Calculated properties

compound	symmetry	case	theory	remark	result
NiAs-type SnCu	-	(101̄0) face, 10.7 Å thick layer	DFT (r2SCAN)	-	mean nearest-neighbour (NN) spacing 2.567 angstrom; extent of the slab's atomic coordinates along the surface normal 9.164 angstrom; shortest interatomic distance 2.478 angstrom
NaAgO	F4̄3m, #216	(110) face, 3.9 Å thick layer	DFT (PBEsol)	-	mean nearest-neighbour (NN) spacing 2.095 angstrom; extent of the slab's atomic coordinates along the surface normal 3.199 angstrom; shortest interatomic distance 2.030 angstrom
TaGeSi	P3212	(0001) surface, 8.9 Å film	DFT (PBEsol)	-	mean nearest-neighbour (NN) spacing 2.591 angstrom; extent of the slab's atomic coordinates along the surface normal 7.041 angstrom; shortest interatomic distance 2.521 angstrom
Ba₃Zn₂As₄	C2/m, #12	(010) face, 6.8 Å thick layer	DFT (PBE)	-	mean nearest-neighbour (NN) spacing 2.701 angstrom; extent of the slab's atomic coordinates along the surface normal 4.723 angstrom; shortest interatomic distance 2.348 angstrom
Ti3Cr3S	Cm	(010) surface, 3.8 Å film	DFT-LDA	doubtful	mean nearest-neighbour (NN) spacing 2.220 angstrom; extent of the slab's atomic coordinates along the surface normal 2.631 angstrom; shortest interatomic distance 2.108 angstrom
Ti₂PBr	P6̄m2, #187	(112̄0) face, 10.1 Å thick layer	DFT (PBE)	-	mean nearest-neighbour (NN) spacing 2.494 angstrom; extent of the slab's atomic coordinates along the surface normal 9.316 angstrom; shortest interatomic distance 2.392 angstrom
NiSi₂ (nickel disilicide)	P3̄m1, #164	(0001) face, 15.9 Å thick layer	DFT (PBEsol)	-	mean nearest-neighbour (NN) spacing 2.362 angstrom; extent of the slab's atomic coordinates along the surface normal 14.26 angstrom; shortest interatomic distance 2.317 angstrom
Mg₃NiC₄	Immm, #71	(010) face, 10.8 Å thick layer	DFT (PBEsol)	-	mean nearest-neighbour (NN) spacing 1.769 angstrom; extent of the slab's atomic coordinates along the surface normal 9.650 angstrom; shortest interatomic distance 1.288 angstrom
GeTe (germanium(II) telluride)	-	(100)-oriented film, ca. 12 Å thick, outermost germanium exchanged for lead	rev-vdW-DF2	-	mean nearest-neighbour (NN) spacing 2.966 angstrom; thickness d from the bottommost to the topmost atom 9.473 angstrom; first-neighbor distance from a substitutional site to the film's host atoms 3.032 angstrom
TiTaSi₄	F222, #22	(110) face, 4.1 Å thick layer	DFT-LDA	-	mean nearest-neighbour (NN) spacing 2.490 angstrom; extent of the slab's atomic coordinates along the surface normal 2.300 angstrom; shortest interatomic distance 2.459 angstrom
CdZnSb₄	F222, #22	(110) face, 6.9 Å thick layer	DFT (PBE)	-	mean nearest-neighbour (NN) spacing 2.752 angstrom; extent of the slab's atomic coordinates along the surface normal 7.059 angstrom; shortest interatomic distance 2.657 angstrom
CrNbO₄ (chromium orthoniobate)	I4₁md, #109	(110) face, 9.4 Å thick layer	DFT (PBE)	-	mean nearest-neighbour (NN) spacing 1.900 angstrom; extent of the slab's atomic coordinates along the surface normal 9.034 angstrom; shortest interatomic distance 1.847 angstrom